Computed values

- Rb2MnBr4 (space group I4/mmm, tetragonal), sulfur on the bromine site (SBr) (next to 1 Mn), 1 in 16: DFT-PBEsol calculated widest gap near the Fermi level 0.831 eV, calculated gap between filled and empty levels 0.548 eV
- AgAlTe2 (space group I-42d): r²SCAN+D3(BJ) calculated widest gap near the Fermi level 1.767 eV, calculated gap between filled and empty levels 1.767 eV [experimental value: band gap 2.27 eV (chalcopyrite, 300 K)]
- delafossite silver indium oxide: DFT (LDA) calculated widest gap near the Fermi level 0.281 eV, calculated gap between filled and empty levels 0.281 eV [experimental value: band gap 1.92 eV (α, delafossite)]
- magnesium sesquicarbide (space group C2/m, monoclinic), silicon on the carbon site (SiC) (5-fold site), 1 in 36: DD-r²SCANH calculated widest gap near the Fermi level 2.247 eV, calculated gap between filled and empty levels 2.247 eV
- Pb3TiO5 (space group P2_1, monoclinic), aluminum on the lead site (AlPb) (site 2 of 3), 1 in 12: DFT-r2SCAN calculated widest gap near the Fermi level 1.473 eV, calculated gap between filled and empty levels 0.720 eV
- MgCdHg2Te4 (space group I-42m), Ga substituting for Hg, 1 in 8: DFT-HSE06 calculated widest gap near the Fermi level 0.927 eV, calculated gap between filled and empty levels 0.000 eV
- Mg2Zn3Te5 (space group I-4m2, tetragonal), neutral zinc vacancy (VZn) (site 1 of 2), 30-atom cell: DFT-HSE06 calculated widest gap near the Fermi level 2.276 eV, calculated gap between filled and empty levels 0.000 eV
- CaBi2SnO6 (space group R3, rhombohedral), gallium on the tin site (GaSn), 1 in 4: HSE12s calculated widest gap near the Fermi level 3.969 eV, calculated gap between filled and empty levels 0.000 eV, net spin moment of the cell 1 μB, largest spin moment on one atom 0.070 μB
- chalcopyrite CuBSe2 (space group I-42d, tetragonal), chromium on the boron site (CrB), 1 in 10: DD-PBE0 calculated widest gap near the Fermi level 1.130 eV, calculated gap between filled and empty levels 0.362 eV, net spin moment of the cell 3 μB, largest spin moment on one atom 3.040 μB
- Hf3S5Te (space group P31m, trigonal): DD-RSH-CAM calculated widest gap near the Fermi level 1.591 eV, calculated gap between filled and empty levels 1.591 eV
- KCu2NbSe4 (space group Pm, monoclinic): DFT-HSE06 calculated widest gap near the Fermi level 2.340 eV, calculated gap between filled and empty levels 2.340 eV
- magnesium orthosilicate (space group Cmc2_1, orthorhombic): BLYP calculated widest gap near the Fermi level 5.125 eV, calculated gap between filled and empty levels 5.125 eV [experimental value: Mg2SiO4 (forsterite, Pnma): band gap 8.7 eV (300 K, normal-incidence specular reflectance)]